Computed values

compound & symmetry & system & method & remark & result \\
\hline
interstitial O in amorphous In-Ga-Zn oxide (In:Ga:Zn = 3:2:1) & - & at a site where it rests at charge 0 as a peroxide ion, with O bonded to In at 2.10 Å, In at 2.12 Å, and O bonded to Zn at 2.18 Å, In at 2.21 Å, Fermi level at the conduction band minimum, against ½O2 & DD-PBE0 & a learned potential made the glass; not checked against measurements, and a related check on crystals missed; one site in one model & formation energy in charge state 0 0.80 eV; formation energy in charge state -2 -1.57 eV \\
bare Mo(110) surface & - & ordered monolayer of the amine C4H11N (R-NH2 → RNH2*, R = butyl), 4.09 molecules per nm², 2 per cell & r2SCAN+rVV10 on rev-vdW-DF2 geometries & not checked against measurements & average reaction energy per adsorbate (uncoated surface and gas as reference, negative = favourable) -1.36 eV; substrate workfunction (WF) before SAM deposition 4.77 eV \\
vapor-phase reaction of (acetylacetonato)(1,5-cyclooctadiene)rhodium with Si2H6 yielding Rh(SiH3)2(acac)(cod) & - & acac: acetylacetonate, cod: 1,5-cyclooctadiene & ωB97X-D3(BJ) & - & entropy of reaction at 298 K and 1 bar -169.9 J/(mol K); ZPE contribution to the enthalpy of reaction 9.6 kJ mol⁻¹ \\
α-Al2O3 & R-3c & interstitial Al, charge -2, spin 1/2, about C3 symmetry, nucleus: O with 3 Al at 1.75 to 1.80 Å, 2.96 Å from the atom with the most spin, mean of 3 alike & r2SCAN on HSE06 geometries & the state is in doubt; in a test radical the isotropic part was over 25% off the all-electron value & isotropic ¹⁷O hyperfine constant A_iso -43.5 MHz; ¹⁷O axial hyperfine parameter b with A∥ = a + 2b -7.22 MHz \\
planar-constrained hexagonal h-GaN with 50% of the cations replaced by Sc & - & clamped to the wurtzite phase's (0001) plane at -1% biaxial strain, one quasi-random Ga24Sc24N48 cell & LDA & not checked against measurements & relative energy (wurtzite film = 0) 200.4 meV per formula unit \\
free-standing InSe monolayer with F at the Se site & - & - & HSE06 & such sites, shapes and spins missed their lab check & total magnetic moment (spin only) in charge state -1 0.0 μ_B; distance from F to the nearest In atom, charge state q = -1 2.08 angstrom; net atomic charge of F from Bader analysis, charge state -1 -0.82 e \\
amorphous Ga-Zn oxide (Ga:Zn = 1:1) & - & Ga atom (neighbours O at 1.83, 1.84, 1.85 and 1.89 Å; nearest metal Zn at 3.00 Å; 3.2 Å from the defect) at interstitial H (charge 0; as H on metal; nearest metals Zn at 1.7 Å, Zn at 1.8 Å, Ga at 3.2 Å, Ga at 3.3 Å and Ga at 3.3 Å) & r²SCAN & a learned potential made the glass; the structure isn't a minimum in HSE06; this form is never the stable one in HSE06 & spin-up minus spin-down s-electron count in the atomic PAW sphere -0.001 electrons; p-orbital spin population in the atom's PAW sphere -0.002 electrons; atomic d spin population ρ_d within the PAW radius 0.002 electrons \\
the reaction CCHCHCHCH(C)O* + O* → CCHCCHCH(C)O* + OH* on Ru(10-15) & - & - & optB88-vdW//rev-vdW-DF2 & not checked against measurements & reaction energy for separately adsorbed reactants and products 0.84 eV \\
polar orthorhombic (Pca21) ZrO2 with Ga on 6.25% of the cation sites and compensating vacancies on 1.56% of the O sites & - & (001) film at +2% biaxial strain, one quasi-random Zr30Ga2O63 cell, single domain, axis 1 the long one and 3 along the polarization as counted from fluorite & PBEsol & not checked against measurements & piezoelectric constant e33 -1.80 C/m2; piezoelectric constant e31 -2.32 C/m2; piezoelectric constant e32 -1.90 C/m2; piezoelectric constant e15 -0.47 C/m2; piezoelectric constant e24 0.85 C/m2 \\
dissociation of adsorbed CH3C to adsorbed CH3 and C on the Si termination of PtSi(011) (cell with b < a < c) & - & - & harmonic transition-state theory on optB88-vdW//rev-vdW-DF2 & the same calculation in rev-vdW-DF2 missed its lab check on barriers & lg(k_rev/s⁻¹) at 300 °C, site-normalised, unit coverages -7.6 \\
gaseous TiOF & - & name: fluorooxotitanium & binary-encounter-Bethe (BEB) theory on Hartree-Fock orbitals with an ωB97M-V threshold & not checked against measurements; its ionization threshold is unsure; Hartree-Fock's electronic state may differ from DFT's & electron-impact TICS at 10 eV 0.0722 Å²; electron-impact TICS at 12 eV 0.195 Å²; electron-impact TICS at 15 eV 0.780 Å²; electron-impact TICS at 20 eV 1.96 Å²; electron-impact TICS at 30 eV 3.70 Å²; electron-impact TICS at 50 eV 5.31 Å² \\
hydroxylated (101) surface of α-cristobalite SiO2, 4.9 OH nm⁻², all single silanols & - & reaction Mg-O-H* + HfCl4 → Mg-O-HfCl3* + HCl (next cycle's ligand exchange; following O-H* + MgCp2 → O-Mg(C5H5)* + CpH and then O-Mg(C5H5)* + H2O → O-Mg(OH)* + CpH; the grafted Mg is bonded to two O and one OH of the surface), 1.63 nm² cell & r2SCAN+rVV10 & other bonds change too; the reference surface relaxed to a lower form & TS distance between the H and Cl atoms that become bonded 1.31 angstrom; TS distance between the Hf and O atoms that become bonded 1.85 angstrom; transition-state interatomic distance of the O–H bond broken in the reaction 1.81 angstrom; transition-state interatomic distance of the Hf–Cl bond broken in the reaction 3.49 angstrom; ν_i(TS), lower bound 28 cm⁻¹ \\
low-density a-InGaZnO4 (ρ = 5.53 g/cm³) & - & Ga atom (bonded to 4 O; 3.36 Å from the defect) at interstitial H (charge -1; as H on metal; nearest metals Zn at 1.7 Å, In at 1.9 Å, Ga at 3.1 Å, Ga at 3.4 Å and Zn at 3.4 Å) & LAK on r2SCAN geometries & such values missed their lab check; a learned potential made the glass; usually not the lowest form at this charge; the sign means little, as η is near 1 & ⁷¹Ga quadrupolar coupling constant C_Q -17.6 MHz \\
wurtzite GaN & P63mc & Mg on Ga's site, with the pure elements as reservoirs & rev-vdW-DF2 with HSE06 band edges & not checked against measurements & E_form (E_F at midgap) 0.24 eV; favored charge state for the Fermi level at the gap center -1 e \\
beta-Ga2O3 & C2/m & Cr on Ga's site, charge +2, spin 1/2, on the Ga site with 4 O at a mean 1.84 Å, about Cs symmetry, nucleus: Ga with 6 O at 1.91 to 2.13 Å, 3.44 Å from the atom with the most spin, mean of 2 alike & r2SCAN on HSE06 geometries & - & ⁶⁹Ga nuclear quadrupole coupling eQV_zz/h 18.0 MHz; N↑ − N↓ in the atom's Voronoi cell 0.005 electrons \\
Ge–O bond cleavage in Ge(OH)3-OGeH3 (a cluster model of GeO2) by HF together with H3O⁺ in aqueous solution & - & 3 further explicit waters, etchant at 1 mol/L, its parts already together, an alternative to the lowest path found, associative path & PBE0-D3(BJ)/SMD//B3LYP-D4 & this method missed its lab check & effective activation Gibbs energy at 25 °C (maximum rise above the lowest preceding minimum, reactants included) 40.5 kJ mol⁻¹ \\
one nickel atom on an unsupported GaSe monolayer with one selenium vacancy on the upper side & - & where it lands from above & r2SCAN+rVV10 & this method missed its lab check & vertical displacement from the sheet midplane, upward positive 2.45 angstrom \\
GaAs & - & Cd(Ga), charge -1, no free-carrier scattering, 1e20 defects/cm³, 300 K, relaxation-time approximation & PBEsol (partly with r2SCAN force constants) + T-matrix and Boltzmann transport & the same calculation in r2SCAN missed its lab check on dopants that give free carriers; the defect's scattering is probably a little low & frequency at which the cumulative κ_L reaches 50% of its total 1.3 THz; MFP at the 50% point of the phonon thermal conductivity accumulation function 170 nm \\
Rh(cyclo[CCHCHCHCH])(C2H4)2 adsorbed on Si-terminated MnP-type RhSi(011) (axes b < a < c) & - & - & r2SCAN+rVV10//rev-vdW-DF2 & the same calculation in rev-vdW-DF2 missed its lab check & formation energy referenced to solid Rh and gas-phase CH4 and H2 9.63 eV \\
single Fe atom on freestanding pristine monolayer GaSe & - & - & HSE06+rVV10 on r2SCAN+rVV10 geometries & not checked against measurements & through-plane migration barrier across the sheet from the deepest site 1.67 eV \\
bis(1-dimethylamino-2-methyl-2-propoxo)nickel adsorbed on bare Cu(111) & - & coverage 0.67 per nm², intact & r2SCAN+rVV10 & partly dissociated, with a bond stretched by over 18% & q_ads (Bader, net) -0.58 e; adsorbate-induced work-function shift, Δφ -1.51 eV \\
amorphous In-Ga-Zn-O (In:Ga:Zn = 1:3:2) & - & O atom (bonded to 1 In and 2 Ga; 2.98 Å from the defect) at interstitial H (charge +1; as a hydroxyl; nearest metals Zn at 2.5 Å, In at 2.5 Å, Ga at 2.5 Å, Zn at 2.6 Å and In at 2.7 Å) & r²SCAN & such values missed their lab check; a learned potential made the glass & ¹⁷O C_Q 5.41 MHz; quadrupolar asymmetry 0.17 \\
Si2ON2 & Cmc21, orthorhombic & Cd(Si) & r²SCAN & this charge state isn't settled & shortest Cd–O separation, defect charge +4 2.25 angstrom; Cd dopant offset from the lattice site at q = +4 2.94 angstrom; shortest Cd–O separation, defect charge +2 2.11 angstrom; Cd dopant offset from the lattice site at q = +2 2.13 angstrom; shortest Cd–O separation, defect charge -1 2.01 angstrom; Cd dopant offset from the lattice site at q = -1 0.45 angstrom \\
diffusion of the pair of substitutional Ge and a vacancy on Si sites along the Σ5 (310)[001] symmetric tilt grain boundary in diamond-cubic Si & - & charge 0 & HSE06 & not checked against measurements; not relaxed in its magnetic state & ΔE_seg (reference: same defect in bulk Si, < 0 favors segregation) -1.82 eV \\
amorphous In-Ga-Zn-O (In:Ga:Zn = 4:2:3) & - & In atom (bonded to 4 O; to 5 O without the defect; 2.57 Å from the defect) at an O vacancy (charge +2; the missing O was bonded to 4 In; nearest metals In at 2.3 Å, In at 2.3 Å, In at 2.6 Å, In at 2.6 Å and In at 3.3 Å) & LAK on r2SCAN geometries & such values missed their lab check, which had only other elements; a learned potential made the glass; the sign means little, as η is near 1 & ¹¹⁵In quadrupolar coupling constant C_Q 184 MHz \\
Be–Mo pair (neutral atoms, isolated) & - & lowest electronic state found, spin-unrestricted & scalar-relativistic r2SCAN & - & expectation value of S² at a separation of 1.4 Å 2.17; expectation value of S² at a separation of 1.5 Å 2.17; expectation value of S² at a separation of 1.6 Å 6.24; expectation value of S² at a separation of 1.8 Å 6.30; expectation value of S² at a separation of 2 Å 12.02; expectation value of S² at a separation of 2.2 Å 12.03 \\
methyl-terminated OSG (SiCOH) with Me/Si ≈ 0.67 (Si27C18O45H54 cell) & - & reaction Si-O + CH3OH → Si-OCH3 + H-O of one molecule with one Si-O bond, mean over 3 typical bonds & PBE0-D3(BJ) on r2SCAN+rVV10 geometries & the same calculation in r2SCAN+rVV10 missed its lab check on reaction energies; the glass is a bond-switching model & ΔE_r with respect to the isolated gas molecule and the empty glass host (exothermic if < 0) 0.14 eV \\
clean monoclinic HfO2(001) surface & - & surface Hf atom (bonded to 4 O and 2 H; 0.9 Å below the adsorbate-free surface's top heavy atom) beside reacted SiH4 (split into SiH3 (on Hf and O) and H (on Hf)), coverage 0.95 per nm² & HSE06 ΔSCF on r2SCAN+rVV10 geometries & its lab check passed, but had no case like this; the surface is metastable, as it has a lower form; its calibration, in a metal, may not carry over; other products may be lower; less sure for a transition metal in a compound & Hf 4f7/2 XPS binding energy referred to the vacuum level of the surface before adsorption and calibrated to a single measured peak 21.98 eV \\
ZnO & - & V(O)–H(i), net spin 0 μB at charge +3 and 1 μB at charge +2, in a metastable form at charge +2 & HSE06 & one charge is never the lowest (negative U); the pair isn't bound at some charges & triple donor level (3+/2+) above E_v 1.81 eV; triple donor level (3+/2+) below E_c 0.73 eV \\
clean TiN(100) & - & reaction [C2H3O2]* + Mo(C6H6)2 → [C2H3O2]Mo(C6H6)* + C6H6 at a full inhibitor layer of acetic acid (bound by AcOH → C2H3O2* + ½ H2; 5.6 per nm²), less one molecule per cell,, 1.78 nm² cell & rev-vdW-DF2//r2SCAN+rVV10 & not checked against measurements; a structure isn't fully relaxed; from a constrained structure, not a true saddle & apparent barrier (transition state vs. separated reactants) 2.76 eV \\
BaSn3 & P63/mmc, hexagonal & r2SCAN structure & r2SCAN + Boltzmann transport with a constant mean free path & this method missed its lab check; so anisotropic that a polycrystal's value can lie far from the mean & apparent carrier density 1/(e·abs(⟨R_H⟩)) at 295 K 1.09 ×10²² cm⁻³ \\
Nb3Ni2Si & Fd-3m, cubic & r2SCAN structure & PBEsol + Boltzmann transport with a constant mean free path & the same calculation in r2SCAN missed its lab check; may not be converged & apparent carrier density 1/(e·abs(⟨R_H⟩)) at 295 K 1.01 ×10²² cm⁻³; Hall mobility per nm of mean free path at 295 K 2.44 cm²/(V s) \\